Computed values

When the reaction InI* + 2 F* → In vacancy + InF2I(g) at a top In atom (originally bonded to 3 O and 3 F) on F-covered bixbyite In2O3(111) with 3.4 F atoms per nm² (cell area 1.78 nm²) is calculated with rev-vdW-DF2//r2SCAN+rVV10 (remark: not checked against measurements), the energy required for desorption of the etch product is 5.12 eV.
When aqueous-phase scission of the germanium–silicon bond in Ge(OH)3-SiH3 (a molecular model for SiGe) by the F⁻ ion (plus 3 explicit H2O, etchant conc. 1 M, proceeding associatively) is calculated with ωB97M-V/C-PCM//B3LYP-D4 (remark: this method missed its lab check), the relative Gibbs energy of the pre-reactive complex (25 °C, separated reactants as zero) is 11.1 kJ mol⁻¹, the Gibbs free energy change at 25 °C from the separated reactants to transition state 1 (Ge-F bond-forming step) is 23.5 kJ mol⁻¹, the Gibbs free energy of the first intermediate (adduct) relative to the separated reactants at 25 °C is 14.8 kJ mol⁻¹, the Gibbs energy at 25 °C of the second transition state, where the germanium–silicon bond breaks, referenced to infinitely separated reactants is 125.6 kJ mol⁻¹, the relative Gibbs energy ΔG of INT2 (bond cleaved, incoming group bound to the central atom, 25 °C, separated reactants as zero) is 119.7 kJ mol⁻¹ and the Gibbs free energy of TS3 (H transfer) relative to the separated reactants at 25 °C is 120.9 kJ mol⁻¹.
When CH3C/CoAl(110), Al/Co-terminated surface (A = 0.91 nm²) is calculated with rev-vdW-DF2, the work function at a coverage of 4.4 per nm² is 3.62 eV and the mean Bader charge per adsorbate at 4.4 per nm² is -0.73 e.
When [TeCl4(H2O)2] (solvent: water) (geometry: octahedral, multiplicity: 1) is calculated with ωB97M-V/SMD//B3LYP-D4 with no outer waters, the smallest Te–Cl Wiberg bond index (WBI) is 0.51, the maximum Te–Cl Wiberg bond index is 0.77, the lowest Wiberg index between tellurium and an aqua ligand is 0.14 and the Te–H₂O Wiberg bond order (highest value) is 0.15.
We ran DFT (PBEsol) on wz-Al0.75Sc0.25N containing compensating V_cation (4.17% of cation sites) and V_N (4.17% of N sites) (unstressed, one Al34Sc12N46 SQS, +P to −P along the lowest unconstrained path located, 48 f.u. switched) (remark: not checked against measurements) and found that its ferroelectric switching energy barrier is 50.8 meV per formula unit.
We ran optB88-vdW//rev-vdW-DF2 on CH3CH2I* dissociation to CH3CHI* + H* at the (111) surface of rhodium (remark: the same calculation in rev-vdW-DF2 missed its lab check; only an estimate, as no saddle converged; further bonds break past the saddle; the top lies below the separated reactants or products) and found that its forward activation barrier from the adsorbed reactant is 0.44 eV and its apparent activation energy relative to the gas-phase reactant is -0.88 eV.
When layered hexagonal Al0.67Sc0.33N co-doped with 2.08 cat% Mg and 2.08 cat% Ti, held flat (fully relaxed, single Al30Sc16TiMgN48 SQS) is calculated with HSE06 on r2SCAN+rVV10 geometries (remark: not checked against measurements), the ΔE vs. wurtzite (B4) is 57.4 meV per formula unit.
When the aqueous cleavage of the Si-H bond of Si(SiH3)3-H (a cluster model of silicon) by water (helped by ethylenediamine) (plus 3 explicit H2O, etchant conc. 1 M, proceeding associatively) is calculated with ωB97M-V/C-PCM//B3LYP-D4 (remark: this method missed its lab check), the relative Gibbs energy of the pre-reactive complex (25 °C, separated reactants as zero) is 29.1 kJ mol⁻¹, the Gibbs free energy change at 25 °C from the separated reactants to transition state 1 (Si-O bond-forming step) is 70.7 kJ mol⁻¹, the Gibbs free energy change for forming the intermediate adduct from the separated reactants at 25 °C is 58.4 kJ mol⁻¹, the Gibbs energy change from the separated reactants to transition state 2 (Si–H bond scission accompanied by hydrogen transfer) at 25 °C is 91.3 kJ mol⁻¹ and the Gibbs free energy change from the separated reactants to the product complex at 25 °C is -19.6 kJ mol⁻¹.
When the 180° DW on (11-20) in wurtzite-type Al0.833B0.167N (armchair polarity-inversion boundary, single sample of random alloy occupancy over 240 sites) is calculated with r2SCAN+rVV10, the mean Al bond length in the bulk-like region of a domain is 1.879 Å, the mean B bond length in the bulk-like region of a domain is 1.644 Å, the mean bond length dav of Al in the domain-wall layer is 1.872 Å and the mean bond length dav of B in the domain-wall layer is 1.613 Å.
When the reaction 12 IrSi(s) + Si3H8(g) → 3 Ir4Si5(s) + 4 H2(g) is calculated with optB88-vdW//rev-vdW-DF2 (remark: not checked against measurements), the electronic contribution to the reaction energy is -2.02 eV, the thermodynamic driving force as ΔG of reaction at 200 °C, each gas at 1 bar is -3.16 eV, the thermodynamic driving force as ΔG of reaction at 300 °C, each gas at 1 bar is -3.37 eV and the thermodynamic driving force as ΔG of reaction at 400 °C, each gas at 1 bar is -3.58 eV.
We ran HISS on substitutional N on the O site in amorphous In-Zn-O (In:Zn = 1:1) (at an O site with original bond lengths of 1.92, 1.96 and 2.04 Å (Zn–O) and 2.21 Å (In–O)) (remark: a learned potential made the glass; not checked against measurements, and a related check on crystals missed; a single hole may be bound too weakly; one site in one model; includes a lasting rearrangement of the glass) and found that its correlation energy U including structural relaxation is -0.49 eV.
We ran binary-encounter-Bethe (BEB) theory on Hartree-Fock orbitals with an ωB97M-V threshold on gaseous CuH(acac) (name: (acetylacetonato)hydridocopper) (remark: not checked against measurements; Hartree-Fock's electronic state may differ from DFT's) and found that its peak total electron-impact ionisation cross-section is 16.0 Å² and its electron energy E_max at peak ionization cross section is 88 eV.
When Lu-doped wurtzite AlN with Lu on 33.3% of cation sites (fully relaxed, single Al32Lu16N48 SQS) is calculated with r2SCAN+rVV10, the longitudinal wave velocity along the c axis at constant electric displacement is 6.63 km s⁻¹.
When the reaction Si-N + H2 → Si-H + H-N of one molecule with one Si-N bond in amorphous SiCN:H with a hydrogen content of 39 at.% (simulation cell Si36N22C28H54) (at one 1.79 Å bond picked for a low transition state, with the attacked Si bonded to 1 N and 3 C, and the leaving N to 3 Si at angles of 106° and 115° to the bond, with the molecule beside it, before it reacts) is calculated with r2SCAN+rVV10 (remark: the glass is a bond-switching model), the distance between the attacked Si and the leaving N is 1.79 Å, the interatomic distance from the attacked Si center to the attacking H of the reacting molecule is 6.12 Å, the attacking hydrogen–transferred hydrogen separation is 0.75 Å and the distance between the leaving N and the transferred H is 4.60 Å.
When the reaction Rh(Me-amd)(CO)2* → Rh(CH3NC(CH3)NCH2)(CO)2* + H* on Al/Rh-terminated RhAl(110) (Me-amd: N,N'-dimethylacetamidinate) is calculated with RPBE//rev-vdW-DF2, the forward activation barrier from the adsorbed reactant is 0.77 eV and the apparent activation energy relative to the gas-phase reactant is -0.23 eV.
We ran ωB97M-V//ωB97X-D3(BJ) on the gas-phase dissociation GeCl(OH)⁻ → Ge(OH)⁻ + Cl (remark: not checked against measurements) and found that its dissociation energy (T = 0 K) is 4.51 eV.
When the reaction H* + H* → H2(g) (recombinative desorption) at the two atoms of one dimer (Ge-H and Ge-H) on otherwise clean Ge(001)-(2×1) surface (surface supercell of 2.56 nm²) is calculated with RPBE//r2SCAN+rVV10 (remark: not checked against measurements; other bonds change too; the surface rearranged as it relaxed), the ΔE_rxn (separated products) is 0.68 eV, the surface reaction energy excluding product desorption is 0.71 eV and the E_des (product) is -0.03 eV.
We ran RPBE on rescaled r2SCAN geometries (VASP) on the Al vacancy at the (111) coherent twin boundary in Al3Sc (Pm-3m, #221) (twinned by reflection) (remark: not checked against measurements) and found that its segregation energy at the site closest to the fault plane (negative = bound) is -0.123 eV.
We ran r2SCAN+rVV10 on a top Al atom (originally bonded to 5 F) carrying 3 Me2amd (the surface has 3 F fewer; Me2amd = N,N'-dimethylacetamidinate) on five-coordinate site of α-AlF3(01-12) (cell area 1.92 nm²) (remark: a state may be metastable) and found that its Bader charge of the Al atom is 2.58 e, its total ligand charge from Bader analysis is -2.35 e, its outward displacement of the Al atom is 1.85 Å, its shortest bond distance from the Al atom to the surface is 1.77 Å and its number of unbroken bonds between the Al atom and the surface is 2.
When the reaction Si2H5(g) + e⁻ → SiH3SiH(g) + H⁻(g) is calculated with ωB97M-V//ωB97X-D3(BJ) (remark: not checked against measurements), the Eth (thermochemical, 0 K) is 2.15 eV.
When the reaction O-H* + Si3H8 → O-SiH2(SiH3)* + SiH4 on methylated amorphous SiO2 (a model of SiOCH), with 2.8 Si-CH3 and 1.4 OH per nm² (1.45 nm² cell) is calculated with optB88-vdW//r2SCAN+rVV10 (remark: r2SCAN+rVV10 missed its lab check on barriers; one patch of a glass that a learned potential made; the slab may have a lower form), the activation barrier relative to the adsorbed state is 1.83 eV and the apparent barrier (transition state vs. separated reactants) is 1.12 eV.
We ran r2SCAN+SOC + Boltzmann transport on Zr4Al3 (P6/mmm, #191) (remark: the same calculation in r2SCAN missed its lab check) and found that its electron-phonon resistivity at 673 K along [100] is 72.8 μΩ·cm, its electron-phonon resistivity at 673 K along [001] is 37.1 μΩ·cm and its orientationally averaged phonon-limited resistivity at 673 K is 55.1 μΩ·cm.
We ran transition-state theory on optB88-vdW//r2SCAN+rVV10 (no better than guessing on published processes) on the initial uptake of AlCl3 after the inhibitor (dimethylamino)trimethylsilane (100 Pa; a full layer wherever it stays) on bare W(110) vs. amorphous Si3N4, NH2 and NH densities 4.3 and 4.3 nm⁻² (precursor partial pressure 10 Pa) (remark: r2SCAN+rVV10 missed its lab check on sticking probabilities; first steps on ideal surfaces, not a film's selectivity; one patch of a glass that a learned potential made; the slab has a lower form; this approach missed its lab check on selectivity; uptake on Si3N4 may be too high; uptake on W(110) is rough) and found that its log10 uptake rate on W(110) minus log10 uptake rate on Si3N4 at 150 °C is 0.0, its log10 uptake rate on W(110) minus log10 uptake rate on Si3N4 at 250 °C is 0.0 and its log10 uptake rate on W(110) minus log10 uptake rate on Si3N4 at 350 °C is -0.7.
We ran r2SCAN+rVV10//rev-vdW-DF2 on the reaction Ta(N(CH3)2)5(g) + 4 SiH2I2(g) → TaSi2(s) + 2 SiI4(g) + 5 HCN(g) + 13/2 H2(g) + 5 CH4(g) (remark: this method missed its lab check, putting depositions too far uphill) and found that its electronic contribution to the reaction energy is 6.59 eV, its thermodynamic driving force as ΔG of reaction at 200 °C, each gas at 1 bar is -3.47 eV, its thermodynamic driving force as ΔG of reaction at 300 °C, each gas at 1 bar is -5.27 eV and its thermodynamic driving force as ΔG of reaction at 400 °C, each gas at 1 bar is -7.07 eV.
We ran BEEF-vdW on rescaled rev-vdW-DF2 geometries on P substituting for one Al atom at a depth of 4.0 Å in Al-terminated Al3Ta(110) (remark: the same calculation in rev-vdW-DF2 missed its lab check on pure metals) and found that its formation energy of substitutional P at the Al site relative to PH3(g) − 3/2 H2(g) and Al(s) is 0.38 eV.
We ran PBE0-D3(BJ) on gaseous MgClBr and found that its μ is 0.21 D, its E_HOMO is -8.52 eV, its calculated ΔE_HOMO-LUMO is 6.66 eV, its ZPE correction to the electronic energy is 6.2 kJ mol⁻¹, its standard-state entropy at 298 K is 287 J/(mol K) and its harmonic frequency of the strongest IR band is 581 cm-1.
When gas-phase WCl5(NCO) fragmenting into WCl4(NCO) and atomic chlorine is calculated with PBE0-D3(BJ)//ωB97X-D3(BJ) (remark: not checked against measurements), the BDE at 0 K is 2.29 eV.
We ran ωB97M-V//r2SCAN+rVV10 with a CCSD(T) cluster correction on the reaction GeH4(g) + Cl* → H* + GeH3Cl(g) (exchange with a surface group; the two bonds swap partners) at a surface Si atom on chlorine-terminated Si(001)-2×1 surface (surface supercell of 2.36 nm²) (remark: not checked against measurements) and found that its Ea from the adsorbed state is 1.76 eV, its apparent activation energy (TS relative to the separated reactants) is 1.63 eV, its reverse barrier height with respect to the products in their adsorbed state is 1.51 eV and its effective energy barrier including the desorption step (largest climb from any state to any later state) is 1.76 eV.
We ran hybrid DFT (HSE06) on Au on Si's site in β-Si3N4 (P63/m) (charge +1, spin 1, about C1 symmetry, nucleus: Au with 4 N at 1.94 to 2.14 Å, part of the defect, 1.94 Å from the atom with the most spin) and found that its integrated spin magnetization in the atom's Voronoi volume is 0.330 electrons, its s-orbital spin population in the atom's PAW sphere is -0.017 electrons, its integrated p spin density inside the atomic PAW sphere is 0.046 electrons and its d-orbital spin population in the atom's PAW sphere is 0.288 electrons.
When the Al vacancy in Al2Ti (Cmmm, #65) (axes labelled so that a is shorter than b) is calculated with DFT (PBEsol) (remark: the same calculation in r2SCAN missed its lab check on diffusion in compounds), the effective formation energy at 300 °C and exact stoichiometry is 1.77 eV.
When the reaction BuCHCH2 → C6H11* + H* (by C-H scission, with the H going to the surface's N; BuCHCH2 = 1-hexene) on bare TiN(100) slab (supercell area of 1.16 nm²) is calculated with RPBE//r2SCAN+rVV10 (remark: r2SCAN+rVV10 missed its lab check on barriers; crowded by its periodic images), the activation barrier relative to the adsorbed state is 1.34 eV.
When the reaction Si-O + NH3 → Si-NH2 + H-O of one molecule with one Si-O bond in amorphous MgSiO3 (at one 1.56 Å bond picked for a low transition state and for a low product, with the attacked Si bonded to 4 O, and the leaving O to 1 Si and 1 Mg at an angle of 135° to the bond) is calculated with PBE0-D3(BJ) on r2SCAN+rVV10 geometries (remark: a learned potential made the glass; the attacked bond doesn't fully break), the calculated Γ-point electronic gap of the cell in the reaction's final state is 6.17 eV.